Calculated properties

K2AgF3 (space group Immm) by DFT (r2SCAN) → V/N 17.2 Å^3/atom
Zn₃MgSb₃ (space group R3̄) by DFT (r2SCAN) → V/N 24.4 Å^3/atom